DFT results

Formula; Symmetry; Case; Theory; Remark; Result
Ca3CoC4; No. 12; -; SevenNet-0 (machine-learned potential); doubtful: it relaxed to a cell whose proportions differ from the given one's by over 8%; "polycrystalline shear modulus in the Voigt-Reuss-Hill approximation 24.50 GPa; Hill-averaged Young's modulus 65.10 GPa; Poisson's ratio (Hill) 0.329; longitudinal acoustic velocity (polycrystalline average) 5.665 km/s; aggregate shear-wave velocity V_S 2.863 km/s; Debye temperature from elastic constants 381.0 K"
BaGaO3; No. 221; -; GGA-PBEsol; -; E_f -2.01 eV/atom
Zr4C2PO; No. 166; -; DFT-LDA; doubtful: it includes the strain energy of another functional's geometry; E_f -1.57 eV/atom
tribarium tungstate; No. 225; pressure: 15 GPa; r²SCAN; doubtful; reciprocal of the direction-averaged inverse hole effective mass 0.672 mₑ
HgCdSeTe; No. 115; -; HSE; -; calculated VBM–CBM gap 0.54 eV
CdGePSb; No. 24; -; r²SCAN; -; E_f -0.03 eV/atom
FeTaTe3; P21/m; spins ferromagnetic; rev-vdW-DF2; -; E_f -0.23 eV/atom
C2H6Hg2O6S2; No. 15; pressure: 6 GPa; r2SCAN+D3(BJ); -; calculated minimum direct band gap 3.311 eV
TaSi4C5; P3m1; -; GFN1-xTB (tight binding); -; calculated VBM–CBM gap 0.00 eV
Mo2CrMn; Fm-3m; -; HSE; -; "DOS near E_F (about ±0.2 eV) 0.576 states/eV per atom; Fermi-surface average of v_F 4.218 10⁵ m/s; Hill-averaged Young's modulus 354.6 GPa; C11 482.0 GPa; C12 187.4 GPa; C44 130.7 GPa"
YNi4SnAl2; No. 166; -; GGA-PBEsol; -; lowest ω_opt(Γ) (< 0 if imaginary) 81.96 cm-1
Pu2Rh2In; No. 127; shear strain of +4.5% between the [110] and [001] directions; GGA-PBEsol; -; "average distance from each atom to its closest neighbor 2.762 Å; shortest bond length from Pu to its first coordination sphere 2.709 Å; largest Pu–ligand distance in the first coordination shell 2.981 Å"